Calculated properties

According to transition-state theory on HSE06-D3(BJ)//r2SCAN+rVV10, the etch step (*Si)2(*SiF)Si• + CH2F2(g) → (*Si)2(*SiF)SiF + CH2F(g) (the dangling bond taking F from CH2F2) on (100) silicon with a 2×1 dimer reconstruction and every dimer atom singly F-terminated (1.18 nm² cell) (remark: this method missed its lab check on barriers; its electronic state is in doubt; semilocal DFT tends to lower or remove radicals' barriers) has a base-10 logarithm of the reaction rate in s⁻¹ per unoccupied site, starting from the gaseous reactant at 1 Torr and 25 °C of -9.8, a base-10 logarithm of the reaction rate in s⁻¹ per unoccupied site, starting from the gaseous reactant at 1 Torr and 250 °C of -4.4, a base-10 logarithm of the reaction rate in s⁻¹ per unoccupied site, starting from the gaseous reactant at 1 Torr and 600 °C of -1.3, a log10 of the forward rate constant (s⁻¹) at 25 °C, starting from the adsorbed reactant of -4.3, a log10 of the forward rate constant (s⁻¹) at 250 °C, starting from the adsorbed reactant of 3.2 and a log10 of the forward rate constant (s⁻¹) at 600 °C, starting from the adsorbed reactant of 7.2.

According to transition-state theory on HSE06-D3(BJ)//r2SCAN+rVV10, the etch step (*O)3SiCl + HF(g) → (*O)3SiF + HCl(g) (HF replacing Cl) on α-cristobalite SiO2(101) with 4.9 single silanols per nm² (1.63 nm² cell) (remark: r2SCAN+rVV10 missed its lab check on barriers; a higher saddle may lie on the way) has a base-10 logarithm of the reaction rate in s⁻¹ per unoccupied site, starting from the gaseous reactant at 1 Torr and 250 °C of -9.2, a base-10 logarithm of the reaction rate in s⁻¹ per unoccupied site, starting from the gaseous reactant at 1 Torr and 600 °C of -4.4, a log10 of the forward rate constant (s⁻¹) at 25 °C, starting from the adsorbed reactant of -18.6, a log10 of the forward rate constant (s⁻¹) at 250 °C, starting from the adsorbed reactant of -5.1 and a log10 of the forward rate constant (s⁻¹) at 600 °C, starting from the adsorbed reactant of 2.1.